Calculated properties

parallel bilayer of SnS2 on ZrS2 midway between AbC AbC and AbC BcA stacking, site order bottom to top, uppercase = anion, coherently strained layers by optB86b-vdW (remark: not checked against measurements; sensitive to the choice of valence shells) => ΔE relative to AbC AbC stacking 23.39 meV per unit cell, spacing of the atomic planes bounding the van der Waals gap 3.075 Å